Relaxed structures from a DFT study of Zn on Ga's site at the threading mixed (a+c) dislocation in GaN (P63mc)

They can include metastable forms and reference structures, such as a clean host or a free molecule. Learned potentials proposed many of the starting structures, and made any amorphous part.

The defect in the dipole's cell (Ga335N336Zn, charge -1), relaxed in r2SCAN:
672
Lattice="19.2073 -19.3712 2.4399 18.9034 19.3712 -3.2153 0 0 10.3674" pbc="T T T"
N 16.953 11.998 -1.865
N 21.709 9.217 -1.772
N 20.169 11.986 -1.755
N 23.336 11.997 -1.792
N 15.48 14.847 -1.81
N 18.729 14.77 -1.657
N 21.923 14.764 -1.635
Ga 28.049 7.439 -1.506
Ga 13.676 10.174 -1.55
Ga 15.295 7.296 -1.378
Ga 26.453 10.159 -1.373
N 20.632 17.536 -1.431
N 17.457 17.571 -1.443
Ga 16.892 10.123 -1.273
Ga 15.337 12.955 -1.317
Ga 24.917 7.423 -1.198
Ga 23.301 10.159 -1.177
Ga 24.939 12.915 -1.185
Ga 26.63 4.713 -1.119
Ga 18.548 7.354 -1.135
Ga 21.76 7.389 -1.08
Ga 20.115 10.135 -1.145
Ga 18.573 12.902 -1.127
Ga 21.775 12.908 -1.088
Ga 17.154 15.702 -1
Ga 20.34 4.614 -0.904
Ga 23.517 4.646 -0.93
Ga 20.359 15.673 -0.938
Ga 28.606 2.095 -0.774
Ga 25.471 1.913 -0.682
Ga 19.083 18.454 -0.715
Ga 35.336 0.982 -0.635
Ga 32.199 1.28 -0.608
Ga 19.148 1.824 -0.613
Ga 22.311 1.866 -0.621
Ga 30.315 -0.499 -0.464
N 32.613 4.816 -0.458
Ga 21.065 -0.926 -0.285
Ga 24.228 -0.887 -0.31
Ga 27.369 -0.805 -0.322
N 7.08 4.643 -0.28
Ga 12.852 0.538 -0.12
Ga 34.156 3.801 -0.144
N 10.352 4.578 -0.11
N 8.86 7.399 -0.061
Ga 26.219 -3.626 0.033
Ga 9.883 0.841 0.033
Ga 3.569 0.92 0.05
Ga 6.733 0.913 0.04
N 31.305 -4.387 0.117
N 10.521 10.21 0.101
N 12.117 7.328 0.222
Ga 16.794 -3.8 0.319
Ga 29.494 -3.531 0.252
Ga 5.444 3.697 0.263
Ga 8.653 3.666 0.332
N 29.499 4.822 0.259
Ga 28.024 -6.369 0.364
N 13.711 4.414 0.405
N 27.973 7.484 0.431
N 13.72 10.185 0.423
Ga 7.209 6.472 0.455
Ga 11.925 3.578 0.56
Zn 31.212 4.058 0.629
Ga 10.427 6.417 0.642
N 15.327 7.287 0.595
N 26.401 10.19 0.571
Ga 31.271 -6.277 0.725
N 12.201 -4.772 0.722
N 24.887 7.422 0.747
N 16.915 10.126 0.693
N 15.374 12.971 0.651
Ga 15.396 -6.59 0.828
N 26.576 4.693 0.82
N 18.564 7.334 0.828
N 20.113 10.137 0.812
N 23.276 10.17 0.773
N 18.572 12.918 0.834
N 24.893 12.95 0.764
N 10.64 -7.436 0.878
N 17.131 4.508 0.936
Ga 29.603 6.585 0.867
N 21.758 7.377 0.874
Ga 12.08 9.212 0.868
N 21.749 12.93 0.866
N 33.484 -1.645 1.006
N 23.52 4.622 1.021
Ga 13.671 6.293 1.02
N 17.133 15.727 0.961
N 20.325 15.705 1.019
N 20.363 4.583 1.056
Ga 28.016 9.275 1.056
Ga 13.689 12.066 1.072
N 7.549 -7.386 1.234
Ga 13.844 -4.07 1.182
Ga 33.132 -3.519 1.25
N 28.661 2.017 1.169
Ga 15.273 9.18 1.192
N 19.046 18.494 1.239
Ga 12.273 -6.588 1.328
N 9.225 -4.664 1.265
N 35.372 1.026 1.323
N 32.259 1.327 1.33
N 19.173 1.78 1.347
N 22.338 1.832 1.337
N 25.504 1.871 1.276
Ga 26.505 6.534 1.311
Ga 24.879 9.251 1.341
N 30.296 -0.548 1.439
N 16.016 1.636 1.363
Ga 28.21 3.856 1.387
Ga 16.951 6.404 1.41
Ga 18.508 9.203 1.408
Ga 16.93 11.986 1.352
Ga 23.339 11.994 1.441
Ga 15.444 14.804 1.4
Ga 10.69 -9.244 1.492
N 6.159 -4.606 1.495
Ga 23.373 6.479 1.524
Ga 21.716 9.227 1.458
Ga 20.156 11.979 1.471
N 11.205 -1.985 1.565
N 24.249 -0.927 1.645
N 27.381 -0.856 1.626
Ga 15.618 3.507 1.602
Ga 20.191 6.453 1.555
Ga 18.7 14.748 1.564
Ga 21.902 14.748 1.594
N 8.06 -1.849 1.684
N 14.77 -1.36 1.711
N 17.909 -1.058 1.731
N 21.087 -0.966 1.672
Ga 35.139 -0.852 1.74
Ga 25.142 3.731 1.69
Ga 9.163 -6.506 1.777
Ga 10.83 -3.824 1.848
N 4.897 -1.831 1.759
N 12.835 0.568 1.81
Ga 18.816 3.653 1.754
Ga 22.002 3.698 1.778
N 34.133 3.865 1.794
Ga 17.429 17.538 1.781
Ga 20.601 17.515 1.795
Ga 32.09 -0.56 1.894
N 19.876 -3.75 2.026
N 23.036 -3.712 1.953
N 26.246 -3.673 1.995
N 3.597 0.944 2.005
N 6.759 0.941 1.994
N 9.898 0.882 1.985
Ga 27.189 1.041 1.994
N 23.073 -14.723 2.121
Ga 7.766 -3.709 2.133
Ga 17.677 0.829 2.114
Ga 20.815 0.91 2.089
Ga 23.984 0.951 2.056
Ga 30.438 1.704 2.079
Ga 33.861 2.014 2.113
N 19.907 -14.719 2.184
N 21.623 -6.486 2.192
N 24.817 -6.458 2.177
N 29.522 -3.57 2.206
N 5.47 3.722 2.221
N 21.63 -11.978 2.267
N 24.828 -11.966 2.253
N 23.269 -9.223 2.262
N 26.486 -9.195 2.323
N 28.056 -6.398 2.329
N 16.772 -3.881 2.256
Ga 4.63 -3.691 2.254
Ga 14.657 0.577 2.258
N 8.685 3.7 2.295
N 16.799 -14.656 2.366
N 18.474 -11.965 2.421
N 20.092 -9.245 2.356
N 18.473 -6.537 2.372
Ga 19.562 -1.884 2.447
Ga 22.725 -1.839 2.394
Ga 25.893 -1.785 2.39
Ga 29.069 -1.655 2.364
Ga 12.886 -1.408 2.411
Ga 9.708 -1.004 2.387
N 7.232 6.49 2.415
Ga 19.608 -18.45 2.521
Ga 16.397 -2.035 2.538
Ga 3.347 -0.922 2.488
Ga 6.521 -0.93 2.451
N 11.958 3.597 2.518
N 31.001 3.689 2.528
N 16.935 -9.252 2.61
N 10.463 6.433 2.609
Ga 21.476 -15.682 2.72
N 15.333 -11.925 2.73
N 31.338 -6.289 2.704
Ga 21.496 -4.622 2.695
Ga 24.675 -4.58 2.675
Ga 11.565 1.7 2.717
Ga 2.045 1.849 2.73
Ga 8.386 1.819 2.726
Ga 5.213 1.852 2.711
Ga 18.338 -15.674 2.828
Ga 23.238 -7.369 2.847
N 15.337 -6.556 2.767
Ga 27.933 -4.491 2.806
Ga 32.603 4.638 2.805
N 29.533 6.531 2.814
N 12.115 9.202 2.841
Ga 20.058 -12.918 2.934
Ga 23.221 -12.905 2.851
Ga 21.694 -10.152 2.936
Ga 24.873 -10.122 2.913
Ga 26.443 -7.323 2.905
Ga 18.39 -4.684 2.86
Ga 7.098 4.616 2.942
Ga 28.084 -10.108 3.038
N 13.782 -9.235 2.999
Ga 20.087 -7.41 2.95
N 13.725 -3.775 2.999
N 13.733 6.302 2.998
N 27.965 9.244 2.998
N 13.715 12.072 3.047
Ga 18.547 -10.163 3.11
Ga 29.678 -7.266 3.141
Ga 10.358 4.534 3.102
Ga 16.928 -12.886 3.156
N 12.197 -11.888 3.181
Ga 16.965 -7.441 3.23
N 33.112 -3.532 3.201
Ga 8.849 7.384 3.155
N 15.305 9.176 3.164
N 12.211 -6.524 3.268
Ga 15.317 -4.72 3.327
Ga 31.34 -4.408 3.345
N 28.072 3.732 3.34
N 26.44 6.489 3.257
N 24.848 9.235 3.289
Ga 10.487 10.202 3.313
N 16.953 11.998 3.319
Ga 15.406 -10.147 3.433
N 10.632 -9.201 3.433
N 16.976 6.382 3.377
Ga 12.078 7.305 3.432
N 18.522 9.198 3.369
N 21.708 9.217 3.412
N 20.169 11.987 3.429
N 23.336 11.997 3.392
N 15.481 14.845 3.373
N 15.541 3.522 3.535
Ga 29.684 4.726 3.494
N 20.177 6.428 3.512
N 23.334 6.449 3.475
N 18.729 14.77 3.526
N 21.922 14.764 3.549
Ga 13.817 -12.827 3.557
N 25.06 3.676 3.636
Ga 13.758 4.424 3.645
Ga 13.675 10.174 3.634
Ga 13.836 -7.447 3.663
N 9.102 -6.459 3.72
N 35.111 -0.813 3.692
N 18.767 3.622 3.712
N 21.944 3.654 3.732
Ga 28.042 7.442 3.67
N 17.457 17.572 3.74
N 10.735 -3.737 3.784
N 32.083 -0.565 3.83
Ga 15.294 7.296 3.806
Ga 26.451 10.161 3.811
N 20.632 17.536 3.752
Ga 12.26 -10.114 3.855
Ga 16.892 10.123 3.911
Ga 15.337 12.953 3.867
Ga 12.349 -4.728 3.967
N 20.756 0.86 4.042
N 23.909 0.894 4.012
N 27.088 0.968 3.956
N 30.296 1.36 3.994
Ga 18.547 7.354 4.049
Ga 24.914 7.424 3.984
Ga 20.114 10.135 4.038
Ga 23.3 10.16 4.006
Ga 24.938 12.916 3.999
Ga 10.706 -7.418 4.122
N 7.7 -3.658 4.08
N 17.625 0.789 4.063
N 33.847 2.092 4.065
Ga 17.086 4.559 4.15
Ga 26.616 4.714 4.059
Ga 21.758 7.389 4.103
Ga 18.573 12.902 4.057
Ga 21.774 12.908 4.096
N 4.579 -3.651 4.205
Ga 33.464 -1.72 4.22
N 14.62 0.551 4.191
Ga 17.154 15.702 4.184
Ga 20.359 15.674 4.246
N 22.67 -1.892 4.348
N 25.836 -1.848 4.345
N 28.978 -1.76 4.321
N 12.829 -1.327 4.347
N 9.649 -0.951 4.347
Ga 20.337 4.614 4.28
Ga 23.511 4.647 4.254
N 19.509 -1.938 4.402
N 3.299 -0.881 4.442
N 6.465 -0.883 4.407
Ga 28.59 2.091 4.399
N 19.637 -18.42 4.477
Ga 7.574 -7.385 4.475
Ga 9.254 -4.691 4.509
N 16.393 -2.113 4.489
Ga 25.468 1.911 4.498
Ga 19.083 18.454 4.469
N 21.445 -4.662 4.647
N 24.643 -4.617 4.635
Ga 35.337 0.98 4.551
Ga 32.211 1.264 4.577
Ga 15.991 1.713 4.585
Ga 19.147 1.823 4.571
Ga 22.309 1.866 4.562
N 21.494 -15.658 4.674
Ga 6.152 -4.622 4.731
Ga 30.313 -0.5 4.702
N 11.502 1.783 4.676
N 2 1.89 4.683
N 5.17 1.892 4.666
N 8.347 1.867 4.683
N 18.341 -15.64 4.779
N 23.231 -12.889 4.806
N 23.219 -7.385 4.802
N 18.314 -4.74 4.806
N 27.919 -4.544 4.776
Ga 11.152 -2.072 4.798
N 32.551 4.785 4.764
N 20.053 -12.899 4.884
N 21.681 -10.149 4.887
N 24.88 -10.12 4.871
N 20.044 -7.428 4.898
N 26.447 -7.34 4.869
Ga 8.027 -1.883 4.91
Ga 14.74 -1.282 4.949
Ga 21.065 -0.927 4.899
Ga 24.227 -0.888 4.873
Ga 27.368 -0.807 4.859
N 7.079 4.643 4.904
N 28.108 -10.11 5.005
Ga 4.867 -1.853 4.987
Ga 17.889 -0.997 4.953
Ga 34.154 3.795 5.034
N 16.903 -12.86 5.099
N 18.514 -10.161 5.055
N 29.712 -7.286 5.115
Ga 12.852 0.538 5.064
N 10.351 4.578 5.073
N 8.86 7.399 5.123
Ga 18.096 -17.503 5.236
N 16.899 -7.472 5.173
Ga 23.013 -3.677 5.18
Ga 26.216 -3.628 5.216
Ga 9.883 0.841 5.217
Ga 3.568 0.921 5.233
Ga 6.733 0.913 5.223
N 15.202 -4.812 5.264
N 31.302 -4.388 5.297
Ga 19.863 -3.712 5.259
N 10.521 10.211 5.285
Ga 19.947 -14.754 5.419
Ga 23.103 -14.75 5.351
N 15.35 -10.167 5.375
Ga 21.623 -6.461 5.424
Ga 24.801 -6.428 5.403
Ga 29.489 -3.537 5.431
Ga 5.442 3.698 5.446
N 29.534 4.804 5.437
N 12.117 7.329 5.406
N 13.743 -12.867 5.506
Ga 21.655 -11.99 5.499
Ga 24.836 -11.975 5.478
Ga 23.273 -9.213 5.492
Ga 26.473 -9.187 5.545
Ga 28.022 -6.37 5.548
Ga 16.793 -3.801 5.503
Ga 8.653 3.666 5.516
Ga 16.84 -14.707 5.607
Ga 20.115 -9.24 5.593
N 13.763 -7.48 5.603
Ga 18.493 -6.513 5.612
N 13.71 4.414 5.588
Ga 7.209 6.472 5.638
N 27.973 7.474 5.611
N 13.72 10.185 5.607
Ga 18.515 -11.989 5.659
Ga 11.925 3.578 5.744
N 12.197 -10.139 5.795
Ga 10.427 6.417 5.825
N 15.327 7.287 5.779
N 26.403 10.187 5.755
N 15.374 12.971 5.835
Ga 16.975 -9.275 5.851
Ga 31.271 -6.277 5.908
N 12.201 -4.773 5.905
Ga 31.176 4.086 5.861
N 24.888 7.421 5.931
N 16.915 10.126 5.877
N 24.893 12.948 5.947
Ga 15.376 -11.992 5.966
Ga 15.395 -6.592 6.011
N 26.59 4.692 6.001
N 18.564 7.333 6.012
N 20.114 10.137 5.996
N 23.276 10.169 5.956
N 18.572 12.918 6.017
N 21.749 12.93 6.05
N 10.64 -7.437 6.062
N 17.131 4.508 6.12
Ga 29.601 6.602 6.057
N 21.758 7.377 6.058
Ga 12.079 9.212 6.052
N 17.134 15.727 6.145
Ga 13.837 -9.277 6.242
N 33.487 -1.652 6.184
N 20.364 4.583 6.24
N 23.523 4.623 6.205
Ga 13.671 6.293 6.204
Ga 28.016 9.272 6.24
N 20.325 15.704 6.203
N 28.648 2.009 6.346
Ga 13.69 12.065 6.256
Ga 12.261 -11.946 6.418
N 7.548 -7.385 6.418
N 9.225 -4.665 6.449
Ga 13.844 -4.071 6.366
Ga 33.132 -3.526 6.432
Ga 15.274 9.18 6.375
N 19.047 18.493 6.423
Ga 12.273 -6.589 6.512
N 35.365 1.029 6.508
N 32.251 1.331 6.511
N 16.016 1.636 6.546
N 19.173 1.78 6.53
N 22.337 1.833 6.52
N 25.5 1.873 6.457
Ga 26.503 6.532 6.499
Ga 24.878 9.25 6.526
Ga 16.93 11.986 6.535
N 30.298 -0.527 6.625
Ga 28.199 3.841 6.593
Ga 16.951 6.404 6.594
Ga 18.508 9.203 6.591
Ga 21.716 9.227 6.642
Ga 23.339 11.993 6.625
Ga 15.445 14.806 6.585
Ga 10.69 -9.246 6.675
N 6.159 -4.605 6.679
N 11.205 -1.985 6.749
Ga 20.191 6.453 6.739
Ga 23.373 6.48 6.708
Ga 20.156 11.979 6.654
Ga 18.701 14.747 6.748
N 24.249 -0.925 6.828
N 27.381 -0.852 6.809
Ga 15.619 3.507 6.786
Ga 21.902 14.748 6.778
N 4.897 -1.831 6.943
N 8.06 -1.849 6.868
N 14.77 -1.361 6.895
N 17.909 -1.058 6.915
N 21.087 -0.966 6.856
Ga 35.142 -0.851 6.925
Ga 18.817 3.653 6.938
Ga 25.144 3.733 6.874
Ga 9.163 -6.506 6.96
Ga 10.83 -3.824 7.031
N 12.835 0.568 6.993
Ga 22.003 3.699 6.962
N 34.143 3.871 6.966
Ga 17.43 17.538 6.965
Ga 20.602 17.514 6.979
N 23.036 -3.712 7.137
Ga 32.112 -0.575 7.076
N 18.05 -17.455 7.19
N 19.876 -3.751 7.21
N 26.246 -3.672 7.179
N 3.596 0.944 7.189
N 6.758 0.941 7.178
N 9.898 0.882 7.168
Ga 23.981 0.952 7.241
Ga 27.171 1.04 7.185
Ga 30.375 1.509 7.217
N 23.07 -14.722 7.305
Ga 7.766 -3.709 7.317
Ga 17.677 0.829 7.298
Ga 20.815 0.911 7.272
Ga 33.852 2.022 7.304
N 19.901 -14.718 7.368
N 24.827 -11.966 7.436
N 23.268 -9.223 7.446
N 21.623 -6.486 7.376
N 24.817 -6.457 7.361
N 16.772 -3.882 7.44
Ga 4.629 -3.691 7.437
N 29.52 -3.559 7.382
Ga 14.657 0.577 7.441
N 5.47 3.722 7.404
N 16.783 -14.652 7.549
N 21.629 -11.978 7.45
N 20.091 -9.245 7.54
N 26.486 -9.194 7.507
N 28.058 -6.394 7.513
N 8.685 3.7 7.479
N 18.472 -11.966 7.604
N 18.472 -6.538 7.555
Ga 19.562 -1.884 7.631
Ga 22.726 -1.838 7.577
Ga 25.893 -1.785 7.574
Ga 29.063 -1.655 7.551
Ga 12.886 -1.408 7.594
Ga 9.708 -1.004 7.57
Ga 6.521 -0.93 7.635
N 7.232 6.491 7.599
Ga 19.607 -18.449 7.705
Ga 16.397 -2.035 7.722
Ga 3.347 -0.922 7.671
N 11.958 3.597 7.702
N 31.057 3.748 7.676
N 16.933 -9.255 7.793
N 10.463 6.433 7.792
Ga 21.473 -15.681 7.904
N 15.328 -11.934 7.909
N 31.339 -6.288 7.887
Ga 21.496 -4.621 7.879
Ga 24.675 -4.579 7.859
Ga 11.565 1.7 7.901
Ga 2.045 1.849 7.913
Ga 8.386 1.819 7.91
Ga 5.212 1.852 7.894
Ga 18.33 -15.672 8.011
Ga 23.22 -12.905 8.035
Ga 23.238 -7.368 8.031
N 15.337 -6.558 7.95
Ga 18.39 -4.684 8.044
Ga 27.935 -4.487 7.989
Ga 32.668 4.691 8.017
N 29.542 6.53 7.993
N 12.116 9.202 8.025
Ga 20.057 -12.917 8.118
Ga 21.694 -10.152 8.12
Ga 24.874 -10.122 8.097
Ga 20.087 -7.41 8.134
Ga 26.444 -7.321 8.089
Ga 7.098 4.616 8.126
Ga 28.084 -10.108 8.222
N 13.781 -9.238 8.182
N 13.725 -3.777 8.183
N 13.734 6.302 8.182
N 27.967 9.241 8.181
N 13.715 12.072 8.23
Ga 16.928 -12.884 8.343
Ga 18.547 -10.163 8.294
Ga 29.679 -7.265 8.325
Ga 10.359 4.534 8.286
Ga 8.849 7.384 8.339
N 15.305 9.176 8.348
N 12.189 -11.89 8.36
Ga 16.965 -7.442 8.413
N 33.114 -3.531 8.384
N 26.446 6.487 8.443
N 12.211 -6.526 8.452
Ga 15.316 -4.721 8.511
Ga 31.349 -4.41 8.535
N 28.09 3.731 8.522
N 24.849 9.234 8.472
Ga 10.488 10.202 8.497
Ga 15.406 -10.148 8.615
N 10.631 -9.203 8.616
N 16.977 6.382 8.56
Ga 12.079 7.305 8.616
N 18.523 9.198 8.553
Ga 13.818 -12.805 8.741
N 15.541 3.522 8.719
Ga 29.704 4.731 8.72
N 20.178 6.428 8.696
N 23.336 6.448 8.659
Ga 13.836 -7.449 8.846
N 25.07 3.678 8.819
Ga 13.758 4.424 8.829
N 9.102 -6.461 8.904
N 35.113 -0.813 8.876
N 18.769 3.622 8.896
N 21.947 3.655 8.915
Ga 12.259 -10.113 9.04
N 10.735 -3.737 8.967
N 32.083 -0.561 9.008
N 27.095 0.974 9.145
N 30.295 1.358 9.149
Ga 12.348 -4.729 9.151
N 17.626 0.789 9.247
N 20.757 0.861 9.226
N 23.912 0.896 9.196
N 33.847 2.092 9.25
Ga 10.706 -7.419 9.306
N 7.7 -3.658 9.263
Ga 17.087 4.559 9.333
N 4.579 -3.652 9.389
Ga 33.463 -1.712 9.413
N 14.62 0.551 9.375
N 22.671 -1.89 9.532
N 25.837 -1.846 9.529
N 28.976 -1.756 9.5
N 12.829 -1.327 9.53
N 9.649 -0.952 9.53
N 19.509 -1.937 9.586
N 3.299 -0.882 9.626
N 6.465 -0.883 9.591
N 19.635 -18.42 9.66
Ga 7.575 -7.387 9.658
Ga 9.254 -4.692 9.692
N 16.393 -2.112 9.673
N 21.446 -4.661 9.831
N 24.645 -4.616 9.819
Ga 15.992 1.712 9.768
N 5.171 1.892 9.849
N 21.495 -15.658 9.857
Ga 6.152 -4.623 9.914
N 11.503 1.783 9.859
N 2.002 1.889 9.867
N 8.347 1.867 9.867
N 18.345 -15.64 9.96
N 23.232 -12.888 9.989
N 23.22 -7.384 9.986
N 18.316 -4.739 9.989
N 27.923 -4.54 9.96
Ga 11.152 -2.072 9.982
N 20.055 -12.899 10.067
N 21.683 -10.148 10.071
N 24.88 -10.119 10.055
N 20.046 -7.427 10.081
N 26.448 -7.339 10.053
Ga 8.028 -1.883 10.094
Ga 14.74 -1.281 10.133
Ga 17.889 -0.996 10.136
N 18.517 -10.159 10.238
N 28.108 -10.11 10.188
Ga 4.867 -1.854 10.171
N 16.906 -12.857 10.284
N 29.713 -7.285 10.298
Ga 18.094 -17.502 10.42
N 16.901 -7.468 10.356
N 15.203 -4.811 10.448
Ga 19.865 -3.71 10.442
Ga 23.014 -3.676 10.364
Ga 23.104 -14.75 10.534
Ga 19.949 -14.754 10.603
N 15.356 -10.156 10.556
Ga 21.624 -6.46 10.608
Ga 24.802 -6.427 10.587
N 13.755 -12.83 10.673
Ga 21.657 -11.989 10.683
Ga 24.836 -11.974 10.662
Ga 23.274 -9.213 10.676
Ga 26.473 -9.186 10.729
Ga 16.85 -14.706 10.793
Ga 18.519 -11.987 10.844
Ga 20.117 -9.238 10.777
N 13.764 -7.478 10.787
Ga 18.495 -6.51 10.796
N 12.198 -10.135 10.979
Ga 16.98 -9.269 11.035
Ga 15.388 -11.975 11.158
Ga 13.839 -9.274 11.426
Ga 12.268 -11.941 11.609
N 18.052 -17.456 12.372
